Simulation summary

| Compound | Space group | System | Method | Remark | Result |
|---|---|---|---|---|---|
| PtSe4Te | C2/m | As_Se center, most favourable growth environment for this defect, position 4i, (x, y, z) = (0.38, 0, 0.09) | r²SCAN+rVV10 with HSE06 band edges | - | formation energy with the Fermi level at midgap 0.45 eV |
| La3ZnAlS7 | P63 | La on Zn's site | r²SCAN with HSE06 band edges | - | no. of unpaired electrons for defect charge +1 0.00; no. of unpaired electrons for defect charge 0 1; no. of unpaired electrons for defect charge -1 0.00; no. of unpaired electrons for defect charge -2 1 |
| CuNdS2 | P2_1/c | F_S center, atomic position 4e: 0.09, 0.73, 0.5 | r²SCAN with HSE06 band edges | 4f levels left out | (+1/0) level relative to the valence band maximum 2.05 eV; (+1/0) level's depth below the conduction band minimum 0.02 eV |
| Cl6LiRb2V(010) slab | C2/m | 2 Cl termination above Rb2LiVCl2, from the bulk band edges | HSE | - | EA 4.71 eV |
| wurtzite-stannite copper zinc silicon sulfide | - | Al_Si center, Δμ at the growth limit of lowest defect ΔHf | r²SCAN with HSE06 band edges | - | formation energy with the Fermi level at midgap -0.15 eV |
| CdCu2GeS2Te2 | C2 | F_Te center | r²SCAN with HSE06 band edges | further charges may be stable | (+1/−1) level relative to the valence band maximum 0.72 eV; (+1/−1) level's depth below the conduction band minimum 0.33 eV |
| alpha-NiMoO4 | C2/m | (110) surface, ending in 2 O over NiO | r²SCAN+U | - | shift of the outer O atoms toward the vacuum, relative to the slab midplane 0.02 angstrom |
| Rb2AgNbS4 | Fddd | interstitial H | HSE | - | (+1/0) level relative to the valence band maximum 1.82 eV; (+1/0) level's depth below the conduction band minimum 1.31 eV; (0/−1) level relative to the valence band maximum 2.30 eV; (0/−1) level's depth below the conduction band minimum 0.83 eV |
| S5Sc4Se(001) slab | C2/m | a half-occupied layer of S termination above S and Sc, from the bulk band edges | HSE | - | EA 5.91 eV |
| Ag2ZnSnS4 | I-42m | Zn vacancy, in the growth that favours it most | r²SCAN with HSE06 band edges | further charges may be stable | formation energy with the Fermi level at midgap 1.19 eV |
| Hg4MgSe5 | I-4m2 | - | r²SCAN+rVV10 | - | volume per atom 28.4 Å^3/atom |
| Ta3W(100) slab | P4/mmm | 2 Ta termination above TaW | r²SCAN | - | work function φ 4.86 eV |